Simulation summary

Q: What does r2SCAN+D3(BJ) give for trigonal LaSc$_2$LuO$_6$ [P3m1, #156] (on the lattice of LaY2LuO6)?
A: The static permittivity is 36.0.

Task: estimate the GAM result for trigonal BaInO$_6$I [P312, #149].
Answer: static permittivity 9.8

Q: What does DFT-r2SCAN give for tetragonal CaSiP$_2$ [I$\bar{4}$2d, #122]?
A: The static permittivity is 20.4.

Q: What does DFT-r2SCAN give for CsRbHCl [R3m]?
A: The static permittivity is 6.5.

Task: estimate the DFT-r2SCAN result for cubic K$_2$LiAlH$_6$ [Fm$\bar{3}$m, #225] (+1.6% biaxial strain in the (001) plane, other dimensions held).
Answer: static permittivity 9.8

Q: What does DFT-PBEsol give for tetragonal LiBSe$_2$ [I$\bar{4}$2d, #122]?
A: The static permittivity is 8.5.

Task: estimate the DFT-r2SCAN result for rhombohedral Lu$_2$Al$_2$GaN$_5$ [R$\bar{3}$m, #166].
Answer: static permittivity 37.6

Q: What does DFT-r2SCAN give for orthorhombic Na$_3$HF$_2$ [Immm, #71] (-0.8% uniaxial strain along [001])?
A: The static permittivity is 5.6.

Experiment gives unstrained CaO (NaCl type, Fm-3m) a static permittivity of 11.8.
Q: What does DFT (LDA) give for rocksalt CaO [Fm$\bar{3}$m, #225] (+1.6% uniaxial strain along [110], other dimensions held)?
A: The static permittivity is 15.6.

Q: What does DFT-PBEsol give for orthorhombic CsBrF$_2$ [Pnnm, #58] (+1% biaxial strain in the (010) plane)?
A: The static permittivity is 6.0.

Task: estimate the DFT-PBEsol result for Li2PdH4 [I4/mmm].
Answer: static permittivity 9.4

Task: estimate the DFT-r2SCAN result for tetragonal Ca$_2$BeN$_2$ [I4/mmm, #139] (on the lattice of Sr2BeN2) (remark: doubtful).
Answer: static permittivity 38.1

Task: estimate the SG4 result for tetragonal RbNaMg$_2$Sb$_2$ [P4mm, #99] (remark: doubtful).
Answer: static permittivity 14.9

Q: What does DFT-PBEsol give for monoclinic InSeS [P2$_1$/c, #14]?
A: The static permittivity is 14.0.

Task: estimate the DFT-r2SCAN result for tetragonal LiZn$_2$ScSe$_4$ [I$\bar{4}$2m, #121] (at 1.5 GPa).
Answer: static permittivity 8.7

Task: estimate the DFT-r2SCAN result for orthorhombic Cu$_3$TaS$_2$Te$_2$ [Cmm2, #35].
Answer: static permittivity 7.5

Q: What does r2SCAN+D3(BJ) give for rhombohedral Ca$_2$TlIO$_6$ [R3, #146]?
A: The static permittivity is 11.0.

Q: What does DFT-PBEsol give for orthorhombic LaYMo$_2$N$_6$ [Amm2, #38] (-1.5% biaxial strain in the (010) plane) (remark: doubtful)?
A: The static permittivity is 27.0.

Q: What does DFT-r2SCAN give for orthorhombic MgCdS$_2$ [Pmmn, #59]?
A: The static permittivity is 21.7.

Q: What does DFT-r2SCAN give for monoclinic In$_2$AlGaP$_3$As [Cm, #8] (+1% biaxial strain in the (010) plane, other dimensions held) (remark: doubtful)?
A: The static permittivity is 12.3.

In the lab, unstrained ZnSe (F-43m) shows a static permittivity of 8.7.
Task: estimate the r2SCAN+D4 result for 2H-ZnSe (-3% biaxial strain in the (10-10) plane).
Answer: static permittivity 8.8

Q: What does DFT-PBEsol give for baddeleyite-type NbNO (+1% biaxial strain in the (010) plane)?
A: The static permittivity is 31.1.

Task: estimate the DFT-PBEsol result for tetragonal Mg$_2$AgInS$_4$ [I$\bar{4}$2m, #121].
Answer: static permittivity 8.2

Task: estimate the DFT-PBEsol result for Ba2AlNbO6 [Fm-3m] (+3% uniaxial strain along [111], other dimensions held).
Answer: static permittivity 33.3